Computed values

crystal; space group; case; theory; remark; result
GaScO3; C2/m, no. 12; neutral vacancy on the oxygen sublattice; r2SCAN meta-GGA; -; net moment change per monovacancy (ΔM_vac) 0.00 μ_B
Ba3Bi2O8; R-3m; (11-20) surface; r2SCAN meta-GGA; -; surface energy γ 0.6 J m-2
NbCr7Cs24O28; P1, no. 1; -; HSE06 hybrid DFT; the magnetic order is undecided; "maximum atomic magnetic moment μ_max 2.15 μ_B; magnetic polarization J 0.02 T; E(lowest non-FM order) − E(FM) -19 meV per magnetic atom"
Rh6TmSi4; P-6m2, no. 187; -; r2SCAN meta-GGA; -; "theoretical density 9.51 g/cm^3; E_compound − E_competing phases -37 meV per atom; N(EF) 0.32 per eV per atom"